Formula; Case; Theory; Remark; Result
low-density amorphous InGaZnO4 (4.75 g/cm³); O atom (bonded to 2 In and 1 Zn at 1.90 to 2.03 Å), defect-free, quenched sample 2; r2SCAN with semicore states; "such values missed their lab check; a learned potential made the glass"; ¹⁷O quadrupole coupling constant (C_Q) 5.42 MHz
amorphous In-Ga-Zn oxide (In:Ga:Zn = 2:1:1); O atom (bonded to 2 In and 1 Zn at 1.90 to 2.06 Å), defect-free, quenched sample 1; r²SCAN; "such values missed their lab check; a learned potential made the glass"; "¹⁷O quadrupole coupling constant (C_Q) 4.77 MHz; EFG asymmetry parameter η 0.42"
gallium zinc oxide (amorphous, 2 Ga per 1 Zn); "O atom (bonded to 2 Ga and 1 Zn; 3.62 Å from the defect) at interstitial H (charge -1; as H on metal; nearest metals Ga at 1.6 Å, Ga at 1.9 Å, Ga at 2.6 Å, Zn at 2.7 Å and Zn at 3.2 Å)"; r²SCAN; "such values missed their lab check; a learned potential made the glass; usually not the lowest form at this charge"; "¹⁷O quadrupole coupling constant (C_Q) 5.99 MHz; EFG asymmetry parameter η 0.35"
indium gallium oxide (amorphous, 1 In per 1 Ga); "O atom (bonded to 3 In and 1 Ga; 3.53 Å from the defect) at interstitial H (charge -1; as a hydroxyl; nearest metals Ga at 2.4 Å, In at 2.6 Å, Ga at 2.9 Å, Ga at 3.0 Å and Ga at 3.1 Å)"; HSE06 on r2SCAN geometries; "such values missed their lab check; a learned potential made the glass; metals trap two of the electrons, and in HSE06 such forms are almost never as stable as charge +1; includes a lasting rearrangement of the glass"; ¹⁷O quadrupole coupling constant (C_Q) 2.84 MHz
indium gallium oxide (amorphous, 1 In per 2 Ga); "O atom (bonded to 3 Ga; 1.76 Å from the defect) at interstitial H (charge -1; as a hydroxyl; nearest metals Ga at 2.5 Å, In at 2.6 Å, Ga at 2.7 Å, In at 2.7 Å and In at 3.5 Å)"; r²SCAN; "such values missed their lab check; a learned potential made the glass; metals trap two of the electrons, and in HSE06 such forms are almost never as stable as charge +1; includes a lasting rearrangement of the glass"; "¹⁷O quadrupole coupling constant (C_Q) -3.92 MHz; EFG asymmetry parameter η 0.69"
amorphous In-Ga-Zn oxide (In:Ga:Zn = 4:2:3); "O atom (bonded to 2 In and 2 Zn; 3.15 Å from the defect) at interstitial H (charge -1; as H on metal; nearest metals Zn at 1.6 Å, In at 1.9 Å, In at 2.4 Å, In at 3.1 Å and In at 3.2 Å)"; HSE06 on r2SCAN geometries; "such values missed their lab check; a learned potential made the glass; usually not the lowest form at this charge; includes a lasting rearrangement of the glass"; ¹⁷O quadrupole coupling constant (C_Q) 2.61 MHz
indium gallium oxide (amorphous, 3 In per 1 Ga); "O atom (bonded to 3 In; to 4 In without the defect; 3.12 Å from the defect) at interstitial H (charge -1; as H on metal; nearest metals In at 1.7 Å, Ga at 2.3 Å, In at 3.0 Å, Ga at 3.2 Å and Ga at 3.2 Å)"; r²SCAN; "such values missed their lab check; a learned potential made the glass; the structure isn't a minimum in HSE06; usually not the lowest form at this charge; includes a lasting rearrangement of the glass"; "¹⁷O quadrupole coupling constant (C_Q) 3.00 MHz; EFG asymmetry parameter η 0.26"
amorphous phase of In-Ga-Zn-O with 5:1:6 cation stoichiometry; O atom (bonded to 1 In and 3 Zn at 1.92 to 2.09 Å), defect-free, quenched sample 3; r2SCAN with semicore states; "such values missed their lab check; a learned potential made the glass"; ¹⁷O quadrupole coupling constant (C_Q) -2.21 MHz
amorphous phase of In-Ga-Zn-O with 4:1:1 cation stoichiometry; "O atom (of a hydroxyl; neighbours In at 2.16 Å (which has 6 O), Zn at 2.21 Å (5 O), In at 2.40 Å (5 O); H at 1.002 Å; 1.0 Å from the defect) at interstitial H (charge -1; as a hydroxyl; nearest metals In at 2.6 Å, In at 2.6 Å, Zn at 2.7 Å, In at 2.8 Å and In at 2.8 Å)"; r²SCAN; "such values missed their lab check; a learned potential made the glass; metals trap two of the electrons, and in HSE06 such forms are almost never as stable as charge +1"; "¹⁷O quadrupole coupling constant (C_Q) -2.75 MHz; EFG asymmetry parameter η 0.58"
amorphous In2O3; "O atom (bonded to 4 In; 3.93 Å from the defect) at interstitial H (charge -1; as H on metal; nearest metals In at 1.8 Å, In at 1.9 Å, In at 3.2 Å, In at 3.3 Å and In at 3.4 Å)"; LAK on r2SCAN geometries; "such values missed their lab check; a learned potential made the glass; usually not the lowest form at this charge; includes a lasting rearrangement of the glass"; ¹⁷O quadrupole coupling constant (C_Q) 2.50 MHz
amorphous phase of In-Ga-Zn-O with 1:3:2 cation stoichiometry; "O atom (neighbours Ga at 1.89 Å (which has 3 O), Zn at 1.98 Å (4 O), Zn at 2.06 Å (5 O), Zn at 2.08 Å (5 O); 2.72 Å from the defect) at an O vacancy (charge 0; the missing O was bonded to 3 Ga; nearest metals Ga at 1.4 Å, Ga at 1.6 Å, Ga at 3.3 Å, Zn at 3.3 Å and Zn at 3.3 Å)"; r²SCAN; "such values missed their lab check; a learned potential made the glass"; "¹⁷O quadrupole coupling constant (C_Q) 3.16 MHz; EFG asymmetry parameter η 0.28"
amorphous phase of In-Ga-Zn-O with 1:1:2 cation stoichiometry; O atom (bonded to 1 In, 1 Ga and 1 Zn at 1.84 to 2.08 Å), defect-free, quenched sample 4; r2SCAN with semicore states; "such values missed their lab check; a learned potential made the glass"; ¹⁷O quadrupole coupling constant (C_Q) 4.00 MHz
amorphous In-Zn oxide (In:Zn = 1:1); "O atom (bonded to 3 In and 1 Zn; 3.30 Å from the defect) at an O vacancy (charge 0; the missing O was bonded to 2 In and 2 Zn; nearest metals Zn at 1.6 Å, In at 2.0 Å, Zn at 2.1 Å, In at 2.3 Å and Zn at 3.4 Å)"; r²SCAN; "such values missed their lab check; a learned potential made the glass; it may ionize in a larger cell"; "¹⁷O quadrupole coupling constant (C_Q) -1.97 MHz; EFG asymmetry parameter η 0.65"
gallium zinc oxide (amorphous, 1 Ga per 2 Zn); O atom (bonded to 1 Ga and 3 Zn at 1.93 to 2.15 Å), defect-free, quenched sample 2; r2SCAN with semicore states; "such values missed their lab check; a learned potential made the glass"; ¹⁷O quadrupole coupling constant (C_Q) 1.48 MHz
gallium zinc oxide (amorphous, 1 Ga per 5 Zn); O atom (bonded to 1 Ga and 2 Zn at 1.81 to 1.93 Å), defect-free, quenched sample 1; r2SCAN with semicore states; "such values missed their lab check; a learned potential made the glass"; ¹⁷O quadrupole coupling constant (C_Q) 3.87 MHz
amorphous phase of In-Ga-Zn-O with 3:1:1 cation stoichiometry; O atom (bonded to 3 In at 2.07 to 2.15 Å), defect-free, quenched sample 3; r²SCAN; "such values missed their lab check; a learned potential made the glass"; "¹⁷O quadrupole coupling constant (C_Q) 5.08 MHz; EFG asymmetry parameter η 0.63"
amorphous phase of In-Ga-Zn-O with 10:1:1 cation stoichiometry; "O atom (bonded to 3 In; 2.76 Å from the defect) at an O vacancy (charge +2; the missing O was bonded to 3 In and 1 Zn; nearest metals In at 2.5 Å, In at 2.5 Å, In at 2.6 Å, Zn at 2.7 Å and In at 3.3 Å)"; LAK on r2SCAN geometries; "such values missed their lab check; a learned potential made the glass"; ¹⁷O quadrupole coupling constant (C_Q) 4.96 MHz
amorphous phase of In-Ga-Zn-O with 5:1:3 cation stoichiometry; "O atom (bonded to 3 In and 1 Zn; 3.05 Å from the defect) at an O vacancy holding two H (charge +2; as one H on metal and a hydroxyl; the missing O was bonded to 3 In and 1 Zn; nearest metals In at 2.0 Å, In at 2.5 Å, In at 2.6 Å, Zn at 2.6 Å and In at 3.6 Å)"; r²SCAN; "such values missed their lab check; a learned potential made the glass"; "¹⁷O quadrupole coupling constant (C_Q) -2.47 MHz; EFG asymmetry parameter η 0.88"
amorphous phase of In-Ga-Zn-O with 2:2:1 cation stoichiometry; O atom (bonded to 2 Ga and 1 Zn at 1.82 to 1.99 Å), defect-free, quenched sample 2; HSE06 on r2SCAN geometries; "such values missed their lab check; a learned potential made the glass"; ¹⁷O quadrupole coupling constant (C_Q) 5.40 MHz
amorphous Ga2O3; "O atom (bonded to 3 Ga; 1.54 Å from the defect) at interstitial H (charge -1; as a hydroxyl; nearest metals Ga at 2.4 Å, Ga at 2.5 Å, Ga at 2.5 Å, Ga at 2.6 Å and Ga at 2.7 Å)"; HSE06 on r2SCAN geometries; "such values missed their lab check; a learned potential made the glass; metals trap two of the electrons, and in HSE06 such forms are almost never as stable as charge +1; includes a lasting rearrangement of the glass"; ¹⁷O quadrupole coupling constant (C_Q) 4.49 MHz
amorphous phase of In-Ga-Zn-O with 2:1:2 cation stoichiometry; "O atom (bonded to 2 In, 1 Ga and 1 Zn; 3.04 Å from the defect) at interstitial H (charge -1; as H on metal; nearest metals Zn at 1.6 Å, Ga at 1.8 Å, In at 3.0 Å, Zn at 3.5 Å and In at 3.5 Å)"; HSE06 on r2SCAN geometries; "such values missed their lab check; a learned potential made the glass; usually not the lowest form at this charge; includes a lasting rearrangement of the glass"; ¹⁷O quadrupole coupling constant (C_Q) 3.38 MHz
indium zinc oxide (amorphous, 5 In per 1 Zn); O atom (bonded to 3 In at 2.06 to 2.24 Å), defect-free, quenched sample 1; LAK on r2SCAN geometries; "such values missed their lab check; a learned potential made the glass"; ¹⁷O quadrupole coupling constant (C_Q) 5.00 MHz
amorphous In-Ga-Zn oxide (In:Ga:Zn = 3:1:2); "O atom (bonded to 3 In and 1 Zn; 3.06 Å from the defect) at an O vacancy holding two H (charge 0; as two H on metals; the missing O was bonded to 2 In, 1 Ga and 1 Zn; nearest metals In at 2.1 Å, In at 2.1 Å, Ga at 2.3 Å, Zn at 2.8 Å and Ga at 3.3 Å)"; r²SCAN; "such values missed their lab check; a learned potential made the glass; includes a lasting rearrangement of the glass"; "¹⁷O quadrupole coupling constant (C_Q) 2.56 MHz; EFG asymmetry parameter η 0.27"
amorphous phase of In-Ga-Zn-O with 1:3:6 cation stoichiometry; "O atom (bonded to 3 Ga and 1 Zn; 3.01 Å from the defect) at an O vacancy holding one H (charge -1; as H on metal; the missing O was bonded to 1 Ga and 3 Zn; nearest metals Ga at 1.8 Å, Zn at 1.9 Å, Zn at 2.2 Å, Zn at 2.6 Å and Zn at 3.3 Å)"; LAK on r2SCAN geometries; "such values missed their lab check; a learned potential made the glass; metals trap two of the electrons, and in HSE06 such forms are almost never as stable as charge +1"; ¹⁷O quadrupole coupling constant (C_Q) -2.24 MHz